r2SCAN+rVV10 run on 2H-molybdenum diselenide [P63/mmc, no. 194], Ge at the Se position (GeSe) (remark: this charge state isn't settled) finished: Q_Bader(Ge), q = 0 = -0.01 e
r²SCAN run on corundum-type gallium oxide, Ge at the Ga position (GeGa) finished: Q_Bader(Ge), q = +1 = 2.52 e
r²SCAN run on ZrO2 (zirconia) [Pca21, no. 29], Ge at the Zr position (GeZr) finished: Q_Bader(Ge), q = +2 = 2.54 e, Q_Bader(Ge), q = 0 = 2.49 e, Q_Bader(Ge), q = -2 = 1.42 e
r²SCAN run on 4H-silicon carbide, Ge at the C position (GeC), Wyckoff 2b site, 4-fold coordinated by Si, mean neighbour distance 1.88 Å (remark: this charge state isn't settled) finished: Q_Bader(Ge), q = +2 = -1.50 e
r²SCAN run on HfZrO4 [P-1], Ge on Hf's site, an ordered alloy finished: Q_Bader(Ge), q = +2 = 2.47 e, Q_Bader(Ge), q = 0 = 2.49 e, Q_Bader(Ge), q = -2 = 1.42 e